Simulation summary

| Formula | System | Method | Remark | Result |
|---|---|---|---|---|
| amorphous In-Ga oxide (In:Ga = 3:1) | O atom (bonded to 3 In at 2.01 to 2.14 Å) (the higher in coupling of 2 such), defect-free, quenched sample 7 | HSE06 on r2SCAN geometries | such values missed their lab check; a learned potential made the glass | ¹⁷O quadrupole coupling constant (C_Q) 5.53 MHz |
| amorphous In-Zn oxide (In:Zn = 5:1) | O atom (bonded to 4 In; 3.43 Å from the defect) at interstitial H (charge -1; as a hydroxyl; nearest metals Zn at 2.2 Å, In at 2.3 Å, In at 2.6 Å, In at 2.8 Å and In at 3.4 Å) | HSE06 on r2SCAN geometries | such values missed their lab check; a learned potential made the glass; it may ionize in a larger cell; metals trap two of the electrons, and in HSE06 such forms are almost never as stable as charge +1; the sign means little, as η is near 1 | ¹⁷O quadrupole coupling constant (C_Q) -1.63 MHz |
| amorphous In-Ga-Zn-O (In:Ga:Zn = 3:2:1) | O atom (bonded to 3 In and 1 Zn; 3.39 Å from the defect) at an O vacancy holding one H (charge +1; as H on metal; the missing O was bonded to 4 In; nearest metals In at 2.0 Å, In at 2.2 Å, In at 2.2 Å, In at 2.3 Å and Ga at 3.3 Å) | r2SCAN | such values missed their lab check; a learned potential made the glass; the sign means little, as η is near 1 | ¹⁷O quadrupole coupling constant (C_Q) -1.26 MHz; EFG asymmetry parameter η 0.96 |
| amorphous oxide of Ga and Zn in the atomic ratio 5:1 | O atom (bonded to 3 Ga; 3.34 Å from the defect) at an O vacancy with one H 3.9 Å away (charge +1; as H on metal; the missing O was bonded to 3 Ga; the metals nearest to the vacant site are Ga at 1.8 Å, Ga at 2.1 Å, Ga at 2.4 Å, Ga at 2.9 Å and Ga at 3.2 Å) | HSE06 on r2SCAN geometries | such values missed their lab check; a learned potential made the glass | ¹⁷O quadrupole coupling constant (C_Q) 4.90 MHz |
| amorphous In-Ga-Zn-O (In:Ga:Zn = 2:1:3) | O atom (bonded to 2 In, 1 Ga and 1 Zn; 2.64 Å from the defect) at an O vacancy holding one H (charge +1; as H on metal; the missing O was bonded to 2 In and 1 Ga; nearest metals In at 2.1 Å, In at 2.3 Å, Ga at 2.7 Å, Zn at 3.0 Å and Ga at 3.2 Å) | r2SCAN | such values missed their lab check; a learned potential made the glass; includes a lasting rearrangement of the glass | ¹⁷O quadrupole coupling constant (C_Q) -3.28 MHz; EFG asymmetry parameter η 0.32 |
| amorphous oxide of Ga and Zn in the atomic ratio 1:5 | O atom (bonded to 2 Ga and 1 Zn; 3.20 Å from the defect) at an O vacancy holding two H (charge +2; as one H on metal and a hydroxyl; the missing O was bonded to 4 Zn; nearest metals Zn at 1.9 Å, Zn at 2.0 Å, Zn at 2.4 Å, Zn at 2.7 Å and Zn at 3.5 Å) | LAK on r2SCAN geometries | such values missed their lab check; a learned potential made the glass | ¹⁷O quadrupole coupling constant (C_Q) 4.10 MHz |
| a-InGaZnO4 model prepared by cooling at 3 K/ps | O atom (of a hydroxyl; neighbours Zn at 2.10 Å (which has 4 O), In at 2.17 Å (5 O), In at 2.65 Å (6 O); H at 0.974 Å; 0.97 Å from the defect) at interstitial H (charge +1; as a hydroxyl; nearest metals Ga at 2.4 Å, Zn at 2.5 Å, In at 2.6 Å, In at 3.1 Å and Zn at 3.1 Å) | LAK on r2SCAN geometries | such values missed their lab check; a learned potential made the glass | ¹⁷O quadrupole coupling constant (C_Q) -5.97 MHz; EFG asymmetry parameter η 0.35 |
| amorphous Ga-Zn oxide (Ga:Zn = 1:2) | O atom (bonded to 2 Ga and 1 Zn; 1.73 Å from the defect) at interstitial H (charge +1; as a hydroxyl; nearest metals Zn at 2.3 Å, Zn at 2.5 Å, Ga at 2.6 Å, Zn at 2.8 Å and Ga at 2.9 Å) | LAK on r2SCAN geometries | such values missed their lab check; a learned potential made the glass; includes a lasting rearrangement of the glass | ¹⁷O quadrupole coupling constant (C_Q) -3.67 MHz |
| amorphous oxide of In and Ga in the atomic ratio 2:1 | O atom (bonded to 2 In and 1 Ga at 1.86 to 2.17 Å), quenched structure 6, no defects | HSE06 on r2SCAN geometries | such values missed their lab check; a learned potential made the glass | ¹⁷O quadrupole coupling constant (C_Q) 4.79 MHz |
| amorphous oxide of In and Zn in the atomic ratio 1:2 | O atom (neighbours Zn at 1.91 Å (which has 3 O), Zn at 2.00 Å (5 O), Zn at 2.04 Å (4 O), Zn at 2.20 Å (5 O); 2.49 Å from the defect) at an O vacancy holding one H (charge +1; as H on metal; the missing O was bonded to 4 Zn; nearest metals Zn at 1.8 Å, Zn at 1.8 Å, Zn at 2.0 Å, Zn at 2.4 Å and Zn at 3.1 Å) | LAK on r2SCAN geometries | such values missed their lab check; a learned potential made the glass | ¹⁷O quadrupole coupling constant (C_Q) 2.65 MHz; EFG asymmetry parameter η 0.33 |
| amorphous In-Ga oxide (In:Ga = 1:2) | O atom (bonded to 3 In and 1 Ga; 2.64 Å from the defect) at an O vacancy holding one H (charge -1; as H on metal; the missing O was bonded to 1 In and 2 Ga; nearest metals Ga at 1.5 Å, In at 1.6 Å, Ga at 2.3 Å, Ga at 3.3 Å and In at 3.4 Å) | LAK on r2SCAN geometries | such values missed their lab check; a learned potential made the glass; metals trap two of the electrons, and in HSE06 such forms are almost never as stable as charge +1 | ¹⁷O quadrupole coupling constant (C_Q) 2.77 MHz |
| amorphous In-Ga-Zn-O (In:Ga:Zn = 1:3:6) | O atom (bonded to 1 Ga and 2 Zn; to 1 In, 1 Ga and 2 Zn without the defect; 3.04 Å from the defect) at an O vacancy holding one H (charge -1; as H on metal; the missing O was bonded to 1 In, 1 Ga and 2 Zn; nearest metals Zn at 1.9 Å, Zn at 2.0 Å, Ga at 2.0 Å, In at 2.2 Å and Zn at 2.8 Å) | HSE06 on r2SCAN geometries | such values missed their lab check; a learned potential made the glass; it may ionize in a larger cell; metals trap two of the electrons, and in HSE06 such forms are almost never as stable as charge +1 | ¹⁷O quadrupole coupling constant (C_Q) 5.26 MHz |
| amorphous oxide of In and Zn in the atomic ratio 2:1 | O atom (bonded to 1 In and 3 Zn; 3.51 Å from the defect) at interstitial H (charge +1; as a hydroxyl; nearest metals Zn at 2.4 Å, In at 2.5 Å, Zn at 2.5 Å, In at 2.9 Å and Zn at 3.1 Å) | r2SCAN | such values missed their lab check; a learned potential made the glass; the sign means little, as η is near 1 | ¹⁷O quadrupole coupling constant (C_Q) 1.71 MHz; EFG asymmetry parameter η 0.91 |
| amorphous oxide of Ga and Zn in the atomic ratio 2:1 | O atom (bonded to 2 Ga and 1 Zn at 1.79 to 1.97 Å), quenched structure 7, no defects | r2SCAN | such values missed their lab check; a learned potential made the glass; the sign means little, as η is near 1 | ¹⁷O quadrupole coupling constant (C_Q) 5.18 MHz; EFG asymmetry parameter η 0.93 |
| amorphous In-Ga-Zn-O (In:Ga:Zn = 5:1:6) | O atom (bonded to 1 Ga and 2 Zn; 1.74 Å from the defect) at interstitial H (charge -1; as a hydroxyl; nearest metals Zn at 2.5 Å, Zn at 2.6 Å, Ga at 2.6 Å, Zn at 2.7 Å and Zn at 3.0 Å) | r2SCAN | such values missed their lab check; a learned potential made the glass; it may ionize in a larger cell; metals trap two of the electrons, and in HSE06 such forms are almost never as stable as charge +1; includes a lasting rearrangement of the glass | ¹⁷O quadrupole coupling constant (C_Q) 4.26 MHz; EFG asymmetry parameter η 0.56 |
| amorphous In-Ga-Zn-O (In:Ga:Zn = 2:3:1) | O atom (bonded to 1 In and 2 Ga at 1.85 to 2.20 Å), quenched structure 4, no defects | HSE06 on r2SCAN geometries | such values missed their lab check; a learned potential made the glass | ¹⁷O quadrupole coupling constant (C_Q) -4.98 MHz |
| amorphous In-Ga-Zn-O (In:Ga:Zn = 1:1:2) | O atom (bonded to 3 In and 1 Zn; 3.51 Å from the defect) at interstitial H (charge +1; as a hydroxyl; nearest metals Ga at 2.5 Å, In at 2.6 Å, In at 2.7 Å, Ga at 2.9 Å and Zn at 3.0 Å) | LAK on r2SCAN geometries | such values missed their lab check; a learned potential made the glass | ¹⁷O quadrupole coupling constant (C_Q) -2.20 MHz |
| amorphous In-Ga-Zn-O (In:Ga:Zn = 1:2:1) | O atom (bonded to 2 Ga at 1.79 to 1.87 Å), quenched structure 5, no defects | HSE06 on r2SCAN geometries | such values missed their lab check; a learned potential made the glass | ¹⁷O quadrupole coupling constant (C_Q) -5.62 MHz |
| amorphous In-Ga-Zn oxide (In:Ga:Zn = 1:4:1) | O atom (bonded to 2 Ga and 1 Zn; 2.94 Å from the defect) at an O vacancy holding one H (charge -1; as H on metal; the missing O was bonded to 1 In, 2 Ga and 1 Zn; nearest metals Zn at 2.1 Å, In at 2.2 Å, Ga at 2.2 Å, Ga at 2.8 Å and Zn at 3.1 Å) | HSE06 on r2SCAN geometries | such values missed their lab check; a learned potential made the glass; it may ionize in a larger cell; metals trap two of the electrons, and in HSE06 such forms are almost never as stable as charge +1 | ¹⁷O quadrupole coupling constant (C_Q) 4.97 MHz |
| amorphous oxide of In and Zn in the atomic ratio 1:3 | O atom (bonded to 1 In and 3 Zn; to 4 Zn without the defect; 2.95 Å from the defect) at an O vacancy (charge +2; the missing O was bonded to 1 In and 2 Zn; nearest metals Zn at 2.2 Å, In at 2.2 Å, Zn at 2.2 Å, Zn at 2.5 Å and Zn at 2.8 Å) | LAK on r2SCAN geometries | such values missed their lab check; a learned potential made the glass | ¹⁷O quadrupole coupling constant (C_Q) 1.59 MHz |
| amorphous oxide of Ga and Zn in the atomic ratio 1:1 | O atom (bonded to 4 Zn; 3.63 Å from the defect) at interstitial H (charge -1; as a hydroxyl; nearest metals Zn at 2.5 Å, Zn at 2.6 Å, Zn at 3.0 Å, Ga at 3.0 Å and Zn at 3.2 Å) | LAK on r2SCAN geometries | such values missed their lab check; a learned potential made the glass; metals trap two of the electrons | ¹⁷O quadrupole coupling constant (C_Q) 1.86 MHz |
| amorphous oxide of In and Ga in the atomic ratio 1:5 | O atom (bonded to 2 In and 1 Ga; 3.95 Å from the defect) at an O vacancy (charge 0; the missing O was bonded to 1 In and 2 Ga; nearest metals Ga at 1.4 Å, In at 1.7 Å, Ga at 2.6 Å, Ga at 3.5 Å and Ga at 3.5 Å) | HSE06 on r2SCAN geometries | such values missed their lab check; a learned potential made the glass; includes a lasting rearrangement of the glass | ¹⁷O quadrupole coupling constant (C_Q) 5.43 MHz |
| amorphous In-Ga-Zn-O (In:Ga:Zn = 3:1:1) | O atom (bonded to 1 In, 1 Ga and 2 Zn; 3.40 Å from the defect) at an O vacancy with one H 2.8 Å away (charge -1; as H on metal; the missing O was bonded to 3 In; the metals nearest to the vacant site are In at 1.6 Å, In at 1.8 Å, In at 2.3 Å, In at 3.2 Å and Ga at 3.6 Å) | HSE06 on r2SCAN geometries | such values missed their lab check; a learned potential made the glass; it may ionize in a larger cell; metals trap two of the electrons, and in HSE06 such forms are almost never as stable as charge +1 | ¹⁷O quadrupole coupling constant (C_Q) 2.42 MHz |
| amorphous In2O3 | O atom (bonded to 4 In at 2.13 to 2.27 Å), defect-free, quenched sample 7 | HSE06 on r2SCAN geometries | such values missed their lab check; a learned potential made the glass | ¹⁷O quadrupole coupling constant (C_Q) 1.82 MHz |